DFT results

| formula | symmetry | system | theory | result |
|---|---|---|---|---|
| GaVO3 | No. 33 | - | r2SCAN+U | max. atomic moment 1.48 Bohr magnetons; magnetization 0.00 T; energy gain of the FM state over the most stable alternative spin configuration -23.9 meV per magnetic atom |
| MgZn3Te4 | No. 121 | light: 520, lifetime: 1, gap: HSE06, bands: semilocal | a photovoltaic cell's simulation (drift-diffusion, with HSE06's gap and AMSET on r2SCAN's bands) | optical-to-electrical conversion efficiency under 520 nm laser irradiation 57.6 %; open-circuit photovoltage under laser excitation at 520 nm 1.64 V; Jsc/Pin (520 nm laser) 414 mA/W; FF under 520 nm laser irradiation 85 % |
| Mn2SiC | No. 194 | - | DFT (r2SCAN) | magnetization M 0.0 μB per atom |
| Ti3Mn3SnGe2 | No. 189 | double counting: fixed, bands: r2scan, kelvin: 600 | r2SCAN+DMFT at 600 K with a fixed double counting | minimum of the magnetic-ion character at the VBM and at the CBM (DMFT, 0 if gapless or if the gap is set by a wide band) 0.00 % |
| VMn3Al2 | P-3m1 | - | DFT (r2SCAN) | B0 113 GPa |
| Co3In3P4 | No. 1 | - | r2SCAN+rVV10 | E_form -0.3 eV atom⁻¹ |
| BaV2S5 | No. 59 | (111) surface plane | r2SCAN+rVV10 | specific surface energy 0.5 J m-2 |
| SnGe2 | No. 12 | - | DFT (r2SCAN) | E_form 0.0 eV atom⁻¹ |
| Zr3O | R-3c | (11-23) surface | DFT (r2SCAN) | E_vac − EF 3.7 eV |
| CdSnSb2 | No. 115 | (001) surface plane | r2SCAN+rVV10 | specific surface energy 0.4 J m-2 |
| Cu3ScO6 | No. 186 | - | DFT (r2SCAN) | density 5.12 g/cc; cohesive energy of the solid 4.65 eV atom⁻¹ |
| TiV2Pd9 | No. 164 | (20-21) surface plane | DFT (r2SCAN) | E_vac − EF 4.7 eV |